| Formula | Space group | System | Method | Result |
|---|---|---|---|---|
| CaMg$_{2}$Sb$_{2}$ | #164 | - | HSE | net moment 0.0 μB per atom |
| Ni$_{3}$SnC | #221 | compare: mixture | BEEF-vdW | formation energy in BEEF-vdW 0.074 eV per atom; spread of the formation energy over BEEF-vdW's ensemble 0.115 eV per atom; energy in BEEF-vdW above the mixture of its competing phases 189 meV per atom; spread of the energy above the mixture of its competing phases 68 meV per atom; share of the ensemble in which it lies below the mixture of its competing phases 0.0 % |
| BaPbCu4O6 | C2221 | - | r²SCAN | energy of formation -1.2 eV per atom |
| NaCuMnO$_{4}$ | #74 | - | r2SCAN+U | density 4.49 g/cm³ |